DFT results

## ordered Si0.5Ge0.25Sn0.25 in R3m, no. 160
DFT-PBEsol results
average DOS within approximately ±0.4 eV of the Fermi level: 0.085 states/eV per atom

## (111)-oriented GdPd3 surface in Pm-3m, no. 221, 9.4 Å thin film
DFT-PBE results
work function: 3.76 eV

## LaBr2Cl in Pm, no. 6
r²SCAN+D3(BJ)-ATM results
mean electronic dielectric constant ε∞: 3.997
polarization-averaged long-wavelength refractive index: 1.999

## r-BN in R3m, sheet, 4 layers
rev-vdW-DF2 results
remark: doubtful
electron affinity: 2.03 eV
expt.: BN (cubic, F-43m): electron affinity = -0.3 eV